Computed values

Q: What does DFT-PBEsol give for PbS4Si (space group I-4)?
A: The electron effective mass m* is 0.57 mₑ.

Task: estimate the rev-vdW-DF2 result for ordered PbSe$_{0.25}$Te$_{0.75}$ (space group R$\bar{3}$m) (+1.5% [11$\bar{2}$0] uniaxial strain).
Answer: calculated bandgap energy 0.67 eV

Task: estimate the PET-OMat-S (machine-learned potential) result for ordered InSb$_{0.5}$As$_{0.5}$ (space group Cm) (R3m ordering).
Answer: volume 33.1 Å^3/atom

Task: estimate the rev-vdW-DF2 result for CoNbSe4 (space group P-6m2).
Answer: ρ 6.596 g/cm³, average nearest-neighbor distance 2.497 Å, length of lattice vector a 3.434 Å, c-axis lattice parameter 11.53 Å and average Co-site bond length (6 nearest neighbors) 2.391 Å

Q: What does PBE+U give for Y$_2$Fe$_2$O$_5$ (space group Pbam)?
A: The max. atomic spin moment m$_s$ is 3.690 Bohr magnetons.

Task: estimate the DFT-PBE result for Cd4SSeTe2 (space group P3m1).
Answer: ρ 5.285 g/cm³, average nearest-neighbor distance 2.709 Å, length of lattice vector a 4.490 Å, c-axis lattice parameter 14.68 Å and average Cd-site bond length (4 nearest neighbors) 2.755 Å

Task: estimate the vdW-DF-C09 result for MgCd$_2$ZnS$_4$ (space group Cm).
Answer: electron effective mass m* 0.17 mₑ

Q: What does DFT-r2SCAN give for KLaZr$_2$O$_6$ (space group Pmm2) (fixed KLaTi$_2$O$_6$ cell)?
A: The calculated bandgap energy is 3.92 eV.

Task: estimate the TPSS result for cubic palladium diselenide.
Answer: average DOS within approximately ±0.4 eV of the Fermi level 0.570 states/eV per atom

Task: estimate the DFT-PBE result for Cd$_3$In$_2$SiO$_8$ (space group Cm).
Answer: electron effective mass m* 0.17 mₑ

Task: estimate the Tersoff (force field) result for Ge3Si (space group C2/m).
Answer: volume 21.9 Å^3/atom

Q: What does DFT (LDA) give for Mg$_2$CdHg$_2$Te$_5$ (space group I$\bar{4}$m2) (+1.5% (110) biaxial strain)?
A: The out-of-plane strain normal to (110) is -2.083 %.

Task: estimate the SevenNet-l3i5+D3(BJ) (machine-learned potential) result for Sr3HfTiO7 (space group I4mm).
Answer: E$_{form}$ -3.26 eV atom⁻¹

Q: What does DFT-PBE give for B27-titanium monoboride (+1% (100) biaxial strain)?
A: The longest Ti–neighbour distance in the first coordination sphere is 2.587 Å and the out-of-plane strain normal to (100) is -0.472 %.

Q: What does DFT-PBEsol give for AuCo$_4$GaS$_8$ (space group F$\bar{4}$3m)?
A: The calculated bandgap energy is 0.44 eV.

Q: What does DFT-PBEsol give for Ga3AlAs2Sb2 (space group Cm)?
A: The isotropic aggregate V$_S$ is 2.628 km s⁻¹ and the Debye temperature from elastic constants is 294.8 K.